Computed values

According to TM, LuAuSSe (space group C2/m) has a theoretical direct band gap of 1.067 eV.

At the HSE12s level, C3H9ClSi (space group P21/m) (+3% biaxial strain in the (100) plane, other dimensions held) shows a theoretical direct band gap of 7.211 eV.

According to DFT-HSE06, Na4CdAs2 (space group #166) ((0001) in-plane biaxial strain of +2.4%) has a theoretical direct band gap of 1.201 eV, a directionally averaged hole effective mass (harmonic mean) of 0.640 m_e, an E_strained − E_unstrained of 5.117 meV/atom and a direction-averaged in-plane stress σip (positive for tension) of 1.121 GPa.

According to DD-r²SCANH, BeZn3Se4 (space group P-43m) (+1.5% uniaxial strain along [001]) has a theoretical direct band gap of 3.321 eV.

Experimentally, ZnSiP2 (I-42d) has a smallest direct gap of 3.03 eV (80 K, thermoreflection). At the DFT-HSE06 level, ZnSiP2 (space group #33) shows a theoretical direct band gap of 2.269 eV.

Experiment gives unstrained ZnO (wurtzite, P63mc) a band gap of 3.37 eV. At the TPSSh level, wurtzite ZnO (applied [11-20]–[1-100] shear of +2.25%) shows a theoretical direct band gap of 1.693 eV.

According to DFT (LDA), HfSnPt2Se8 (space group #10) ((001) in-plane biaxial strain of +1.5%) (remark: doubtful: the gap is so narrow that the bands may be crossed or inverted) has a theoretical direct band gap of 0.522 eV.

At the revPBE0 level, Mg2Hg3Zn2Te7 (space group #160) shows a theoretical direct band gap of 1.670 eV.

At the DD-RSH-CAM level, CaTiGe2O7 (space group #5) shows a theoretical direct band gap of 6.827 eV.

At the LDA (VWN) level, HfMnIrGe (space group #216) (in the unit cell of TiMnIrGe) shows a theoretical direct band gap of 0.377 eV.

At the r²SCANh level, Ag2CdSiS2Se2 (space group #5) ((001) in-plane biaxial strain of +1.6%) shows a theoretical direct band gap of 1.801 eV and a median ħω of optical transitions of 6.196 eV.

At the DFT-HSE06 level, PbCdSe2 (space group #122) shows a theoretical direct band gap of 2.200 eV.